CaPd₃Rh₄O₁₂ in Im-3, No. 204 by r2SCAN → unscreened plasma energy of free electrons 1.52 eV, sunlight absorbed by an opaque piece 65 %, daylight through a 10 nm film 43 %, mean interband ε2 from 800 to 2500 nm 7.7
LaCoC₂ in P4₁, No. 76 by r2SCAN → elastic constant (C11) 264 GPa, elastic constant (C12) 99.3 GPa, elastic constant (C13) 88.3 GPa, elastic constant (C33) 343 GPa, elastic constant (C44) 58.5 GPa, elastic constant (C66) 74.0 GPa
RbAsF₆ (rubidium hexafluoroarsenate) in R-3, No. 148 by r2SCAN → distance to the next valence band 0.00 eV
Fr₃InBi₂ in Ibam, No. 72 by r2SCAN+rVV10 → electrons per atom (filled shells, In 5s) 1.2, band centre from the valence band top (filled shells, In 5s) -4.90 eV, electrons per atom (filled shells, In 5p) 1.9, electrons per atom (filled shells, Bi 6s) 1.8, band centre from the valence band top (filled shells, Bi 6s) -9.93 eV, electrons per atom (filled shells, Bi 6p) 4.1
Hf₃RhCu₂Al₃ in P-62m, No. 189 by r2SCAN → electrons per atom (filled shells, Al 3p) 2.5, band centre from the Fermi level (filled shells, Al 3p) -3.00 eV
Ca₄MgAu₅ in P4/mmm, No. 123 by r2SCAN → electrons per atom (filled shells, Au 5d) 9.8, band centre from the Fermi level (filled shells, Au 5d) -4.77 eV
Rh₂Pd in P-3m1, No. 164 by HSE06 → computed band gap 0.00 eV
PtCu₂Sn₈ in C2/m, No. 12 by r2SCAN → plasma frequency 4.12 eV, rms Fermi velocity 7.19 ×10⁵ m/s, resistivity times mean free path 22.0 ×10⁻¹⁶ Ω m², lowest plasma frequency 3.75 eV, highest plasma frequency 4.72 eV, resistivity times mean free path along best axis 17.8 ×10⁻¹⁶ Ω m²
TlYSi2O6 in C2/c by r2SCAN → electrons per atom (filled shells, Si 3p) 0.9, band centre from the valence band top (filled shells, Si 3p) -4.84 eV, electrons per atom (filled shells, O 2p) 5.1, band centre from the valence band top (filled shells, O 2p) -2.95 eV
Na2GdIO6 in P21/c by r2SCAN → energy above hull 0.0 meV/atom, cohesive energy 4.25 eV/atom, density 5.50 g/cm³, formation energy with spin-orbit coupling -1.792 eV/atom
LaWMoSi₂C in Pmmm, No. 47 by r2SCAN → mean Bader charge (La) 1.55 e, mean Bader charge (W) 0.67 e, mean Bader charge (Mo) 0.65 e, mean Bader charge (Si) -0.66 e, mean Bader charge (C) -1.55 e
CaCo(SO₄)₂ in C2/m, No. 12 by r2SCAN+U → hole mass (along b) 21 m_e, hole mass (at 8° from a) 26 m_e, hole mass (at 8° from the normal to the ab plane) 45 m_e